First-principles data

AlRhF6 (#148) (+3% uniaxial strain parallel to [1-100]) was studied in GLLB-SC, where its calculated band gap equals 3.51 eV. ZrTiGe2O8 (#71) was studied in HSE06, where its calculated band gap equals 3.09 eV.